DFT results

formula; functional; surface coverage of O atoms [ML]
O* on Ru_ML/Pt(111) after O₂ exposure (3 L, T = 350 K); kinetic Monte Carlo on the mean of r²SCAN and BEEF-vdW; 0.29
O/W(110) after exposure to 4 L of O₂ at 200 K; kinetic Monte Carlo on the mean of r²SCAN and BEEF-vdW; 0.63
O/Rh(111) after exposure to 3.5 L of O₂ at 300 K; kinetic Monte Carlo on the mean of r²SCAN and BEEF-vdW; 0.32